With DD-PBE0 on HSE06 geometries, we obtain for a $\mathrm{Tc_{i}}$ center in diamond cubic Si (space group No. 227) (charge -1, spin 1, about Td symmetry, nucleus: Si with 4 Si at 2.35 to 2.38 Å and 1 Tc at 2.72 Å, 2.72 Å from the atom with the most spin, mean of 6 alike) (remark: sensitive to the k-mesh; the isotropic part lacks core polarization) an isotropic ²⁹Si hyperfine coupling a of 9.59 MHz and an axial ²⁹Si hyperfine coupling b (A∥ = a + 2b) of -0.32 MHz.

With B3LYP-D4/C-PCM, we obtain for F⁻-induced Si–N bond scission in Si(NHSiH$_3$)(OH)$_2$-NHSiH$_3$ (a cluster representing silicon nitride) in water (associative pathway, 3 additional explicit waters, etchant concentration 1 mol/L) (remark: this method missed its lab check; ωB97M-V's Si-N barriers are far below those from measured etch rates) a Gibbs energy rise at 25 °C (between the two points that set ωB97M-V's barrier) of 78.2 kJ/mol.

With rev-vdW-DF2, we obtain for beta-PdCl$_2$ (remark: has imaginary modes) a shortest Cl-Cl distance of 3.275 Å, a shortest Cl-Pd distance of 2.328 Å and a shortest Pd-Pd distance of 3.296 Å.

Calculations on the $\mathrm{V_{N}}$-$\mathrm{Ge_{Ga}}$ associate in α-GaN (charge 0, atom: N with 3 Ga at 1.93 to 1.96 Å and 1 Ge at 1.98 Å, 2.0 Å from the defect) with r²SCAN ΔSCF (remark: such values missed their lab check) yield a core-level N 1s binding-energy shift (relative to the perfect crystal) of -0.16 eV, an initial-state part of the N 1s shift (relative to the perfect crystal) of 0.02 eV and a final-state (screening) part of the N 1s shift (relative to the perfect crystal) of -0.18 eV.